DFT results

hybrid DFT (HSE06) run on Zn2TeO5 (C2/c) finished: theoretical smallest direct gap = 3.27 eV, theoretical band gap with SOC = 3.11 eV, theoretical minimum vertical band gap in the presence of SOC = 3.27 eV
r²SCAN+rVV10 run on monoclinic Sc4Bi2SbSe (P2/m) finished: density of states at the Fermi level = 0.32 per eV per atom
r²SCAN+U run on trigonal KSnMoF6 (P3) finished: electric field gradient Vzz at Mo = 4.30 ×10²¹ V/m², η of the EFG at Mo = 0.00, Mo quadrupolar coupling constant CQ (absolute value) = 2.29 MHz, highest pure quadrupole resonance frequency of molybdenum = 0.687 MHz
DFT (r2SCAN) run on BeAl2O4 (Pnma) finished: mh* along a = 0.86 m_e, b-axis hole effective mass = 3.6 m_e, effective mass of holes in the c direction = 4.2 m_e
DFT (r2SCAN) run on ScCoP (P21/m) finished: ΔEf = -1.12 eV/atom
r²SCAN+rVV10 run on monoclinic K3Tm2SbTe6 (C2/m) finished: average volume per atom = 34.4 Å³ per atom
r²SCAN+rVV10 run on Rb2BaSn2Te4 (C2/m) finished: mean Bader atomic volume of rubidium = 29.8 Å^3, mean Bader atomic volume of barium = 29.0 Å^3, mean Bader atomic volume of tin = 28.6 Å^3, mean Bader atomic volume of tellurium = 51.7 Å^3
DFT (r2SCAN) run on PdAuZnIn (F-43m) finished: nearest-neighbour bond length d(Au–Zn) = 2.79 angstrom, nearest-neighbour bond length d(Pd–In) = 2.79 angstrom, nearest-neighbour bond length d(Pd–Zn) = 2.79 angstrom
DFT (r2SCAN) run on cubic Zr4Ni7Ge6 (Im-3m) finished: absorption cross section per unit volume of a small sphere in water from 400 to 700 nm = 12 μm²/μm³, absorption cross section per unit volume of a small sphere in water from 700 to 1350 nm = 4.1 μm²/μm³
r²SCAN+rVV10 run on 4H-PbI2 finished: electron effective mass m* = 0.39 m_e
r²SCAN+rVV10 shifted to the HSE06 gap run on GeAt2 (P-3m1) finished: refractive index at 589 nm (E ⊥ c) = 3.99, refractive index along the c axis at 589 nm = 3.65
DFT (r2SCAN) run on rhombohedral UHfN2 (R-3m) finished: per-atom electron population of the occupied U(6d) states = 2.1, uranium 6d band centre (filled states only, Fermi level at zero) = -3.44 eV, per-atom electron population of the occupied U(5f) states = 2.9, uranium 5f band centre (filled states only, Fermi level at zero) = -1.07 eV, per-atom electron population of the occupied Hf(5d) states = 2.2, hafnium 5d band centre (filled states only, Fermi level at zero) = -4.34 eV
r²SCAN+rVV10 run on monoclinic AlZrBr7 (Pc) finished: average volume per atom = 35.7 Å³ per atom
DFT (r2SCAN) run on tetragonal Zr2NbPt (P4/mmm) finished: absorption cross section per unit volume of a small sphere in water from 400 to 700 nm = 15 μm²/μm³, absorption cross section per unit volume of a small sphere in water from 700 to 1350 nm = 3.5 μm²/μm³
r²SCAN+rVV10 run on triclinic C13H19NO2 (P-1) finished: ΔEf = -0.23 eV/atom
r²SCAN+U run on Pb3Fe2(PO4)4 (P21/c) finished: size of the spin moment per iron atom with spin-orbit interaction included = 4.07 Bohr magnetons
r²SCAN+U+rVV10 run on triclinic RbTlCo2Br8 (P-1) finished: electric field gradient Vzz at Rb = -2.18 ×10²¹ V/m², η of the EFG at Rb = 0.11, Rb quadrupolar coupling constant CQ (absolute value) = 7.03 MHz, highest pure quadrupole resonance frequency of rubidium = 3.52 MHz, electric field gradient Vzz at Tl = -1.72 ×10²¹ V/m², η of the EFG at Tl = 0.70
DFT (r2SCAN) run on monoclinic Y8ZnAl2 (C2/m) finished: ΔEf = -0.21 eV/atom
r²SCAN+rVV10 run on rhombohedral Ca2IrB (R3m) finished: K0 = 58 GPa
DFT (r2SCAN) run on Na2Mg2SbP (P4mm) finished: effective mass of electrons in the (001) plane = 0.28 m_e, electron effective mass me* along the c direction = 0.45 m_e
DFT (r2SCAN) run on tetragonal ScPd2Cu (P4/mmm) finished: ΔEf = -0.71 eV/atom
DFT (r2SCAN) run on Zr4As3P (P-3m1) finished: K0 = 130 GPa
r²SCAN+rVV10 run on half-Heusler YPtBi finished: nearest-neighbour bond length d(Pt–Bi) = 2.89 angstrom, nearest-neighbour bond length d(Y–Pt) = 2.89 angstrom
DFT (r2SCAN) run on Ti4Au2CN (P-3m1) finished: real part of the dielectric function at 633 nm = 0.43, optical dielectric constant (imaginary part, 633 nm) = 17